Simulation summary

GaAlNP [P3m1] / SevenNet-l3i5 (machine-learned potential) / enthalpy of formation: -0.45 eV/atom
rhombohedral LiHTaNbO$_{6}$ [R3, rhombohedral] / SCAN / enthalpy of formation: -2.42 eV/atom
vacancy-ordered double perovskite cesium hexachlorotitanate / LDA / enthalpy of formation: -2.10 eV/atom; vs measured: formation enthalpy = -1797 kJ/mol
rhombohedral Ga$_{2}$AsSb [R3m, rhombohedral] / LDA / enthalpy of formation: -0.21 eV/atom
orthorhombic Ag$_{3}$InO$_{2}$ [Pmma, orthorhombic] / GGA-PBEsol / enthalpy of formation: -0.17 eV/atom
In2TeS [Fmmm] / LDA (remark: doubtful: it includes the strain energy of another functional's geometry) / enthalpy of formation: -0.36 eV/atom
orthorhombic Nb$_{3}$Zr$_{2}$CN$_{4}$ [Immm, orthorhombic] / GGA-PBE / enthalpy of formation: -1.34 eV/atom
Ba2PbHfO6 [P4/mmm] / SevenNet-0+D3(BJ) (machine-learned potential) / enthalpy of formation: -2.67 eV/atom
W2Re2Se7Te [Pm] / LDA (remark: doubtful: it includes the strain energy of another functional's geometry) / enthalpy of formation: -0.31 eV/atom
orthorhombic Ni$_{4}$PtPdMn$_{2}$ [Pmm2, orthorhombic] / LDA (remark: doubtful: it includes the strain energy of another functional's geometry) / enthalpy of formation: -0.06 eV/atom
tetragonal AlNiCoTi [P4mm, tetragonal] / GGA-PBE / enthalpy of formation: -0.52 eV/atom
BaNbMnP2 [I-4m2] / GGA-PBEsol / enthalpy of formation: -0.82 eV/atom
rhombohedral InNaSe$_{2}$ [R$\bar{3}$m, rhombohedral] / GGA-PBE / enthalpy of formation: -0.80 eV/atom
InBN2 [P3m1] / LDA / enthalpy of formation: -0.14 eV/atom
MgCd2ZnO4 [P3m1] / MACE-MPA-0+D3(BJ) (machine-learned potential) / enthalpy of formation: -1.63 eV/atom
rhombohedral GaIn$_{4}$AsSb$_{4}$ [R$\bar{3}$m, rhombohedral] / PET-OMat-S (machine-learned potential) / enthalpy of formation: 0.03 eV/atom